[rev-vdW-DF2] HfTiBr6 in P-31m, +4.5% biaxial strain in the (11-20) plane, other dimensions held (remark: doubtful: the k-mesh, or the interpolation on it, may be too coarse): total magnetic moment per atom = 0.07 μB/atom
[rVV10+U+SOC] cubic perovskite NiO3Sm, initial space group P4/mmm: total magnetic moment per atom = 1.19 μB/atom
[HSE] Co4Ni3Pt3 in P3m1: total magnetic moment per atom = 1.17 μB/atom
[optB88-vdW] Cl3FK2V in Immm, ferromagnetic (110) sheets with alternating magnetization: total magnetic moment per atom = 0.00 μB/atom